{"formula": "InAl7As7Sb", "sg": "Cm", "xc": "PBEsol", "calculated widest DOS gap near the Fermi level E_F [eV]": 1.084, "calculated E_gap (HOMO-LUMO) [eV]": 1.084}
{"formula": "InAl7P4As4", "sg": "Pm", "case": "neutral antisite As on the P sublattice (site 4 of 4), supercell of 32 atoms", "xc": "DD-r2SCANH", "calculated widest DOS gap near the Fermi level E_F [eV]": 2.544, "calculated E_gap (HOMO-LUMO) [eV]": 2.544}
{"formula": "AuSnInSe3", "sg": "Cmcm", "xc": "HISS+SOC", "calculated widest DOS gap near the Fermi level E_F [eV]": 1.043, "calculated E_gap (HOMO-LUMO) [eV]": 1.043}
{"formula": "Ca3Y3AgS8", "sg": "R-3m", "case": "neutral native Ag interstitial, supercell of 30 atoms", "xc": "r²SCAN", "calculated widest DOS gap near the Fermi level E_F [eV]": 0.433, "calculated E_gap (HOMO-LUMO) [eV]": 0.000}
{"formula": "Ag8Hg4Ge4PS15", "sg": "Cm", "xc": "r²SCAN", "remark": "doubtful", "calculated widest DOS gap near the Fermi level E_F [eV]": 0.222}
{"formula": "H8CdCuO4Cl4", "sg": "P-1", "case": "neutral vacancy on the O sublattice (3-fold site), supercell of 36 atoms", "xc": "HSE06", "remark": "doubtful", "calculated widest DOS gap near the Fermi level E_F [eV]": 2.925}
{"formula": "alpha-vanadium(V) oxide", "sg": "Pmmn", "case": "substitutional Ta impurity at the vanadium site, 1 in every 8 substituted", "xc": "TPSSh", "calculated widest DOS gap near the Fermi level E_F [eV]": 2.569, "calculated E_gap (HOMO-LUMO) [eV]": 2.569, "experiment": "undoped V2O5 (Pmmn): band gap = 2.3 eV"}
{"formula": "spinel magnesium orthogermanate", "case": "substitutional Sr impurity at the Mg site, 1 in every 8 substituted", "xc": "r²SCAN", "calculated widest DOS gap near the Fermi level E_F [eV]": 3.371, "calculated E_gap (HOMO-LUMO) [eV]": 3.371, "experiment": "Mg2GeO4 (spinel, Fd-3m): optical gap = 5.1 eV (film, spectroscopic ellipsometry)"}
{"formula": "Hf3GeO8", "sg": "I-42m", "xc": "HSE12s", "calculated widest DOS gap near the Fermi level E_F [eV]": 6.709, "calculated E_gap (HOMO-LUMO) [eV]": 6.709}
{"formula": "In2AlP2As", "sg": "Cm", "case": "neutral vacancy on the Al sublattice (next to 1 As and 3 P), supercell of 36 atoms", "xc": "HSE12s", "calculated widest DOS gap near the Fermi level E_F [eV]": 0.477, "M_tot per cell [Bohr magnetons]": 1, "largest local magnetic moment (spin contribution) [Bohr magnetons]": 0.200}
{"formula": "Rb3LuP2O8", "sg": "P-3m1", "case": "neutral Rb vacancy (7-fold site), 42-atom cell", "xc": "DD-RSH-CAM", "remark": "doubtful: the run may have ended in a false, metastable or unconverged electronic or spin state", "calculated widest DOS gap near the Fermi level E_F [eV]": 7.453, "calculated E_gap (HOMO-LUMO) [eV]": 0.000, "largest local magnetic moment (spin contribution) [Bohr magnetons]": 0.188}
{"formula": "Cd2HgZnSe4", "sg": "Amm2", "case": "neutral Se vacancy (next to 2 Cd and 2 Zn), 32-atom cell", "xc": "GW (G0W0@r2SCAN)", "calculated widest DOS gap near the Fermi level E_F [eV]": 1.215, "calculated E_gap (HOMO-LUMO) [eV]": 1.215}